First-principles data

| Crystal | Theory | Remark | Permeation transition-state energy relative to the gas phase [eV] | Penetration barrier relative to the physisorption minimum [eV] |
|---|---|---|---|---|
| one O2 molecule on free-standing graphene with a divacancy whose 4 rim atoms are replaced by O | HSE06-D3(BJ) on r2SCAN+rVV10 geometries | r2SCAN+rVV10 missed its lab check on the few such cases measured; partly strain, at r2SCAN+rVV10's lattice constant | 4.05 | 4.12 |